- cubic Ac3NaS4 (space group Pm-3m, cubic): r2SCAN+rVV10 formation energy from the elements -2.23 eV per atom